First-principles data

low-density a-InGaZnO4 (ρ = 5.24 g/cm³), O atom (bonded to 1 In and 3 Zn; 3.18 Å from the defect) at an O vacancy holding two H (charge +2; as one H on metal and a hydroxyl; the missing O was bonded to 2 In and 2 Zn; nearest metals Zn at 1.9 Å, Zn at 2.0 Å, In at 2.3 Å, In at 2.7 Å and Ga at 3.5 Å); HSE06 on r2SCAN geometries (remark: such values missed their lab check; a learned potential made the glass); C_Q(¹⁷O) 2.91 MHz